| crystal | case | functional | max Hirshfeld ρ<sub>spin</sub> on one CO ligand | Hirshfeld spin population on the methyl isocyanide ligand |
|---|---|---|---|---|
| gaseous Cr(CO)5(CNMe)⁺ | doublet, cation of: pentacarbonyl(methyl isocyanide)chromium | ωB97X-D3(BJ) | 0.05 | 0.04 |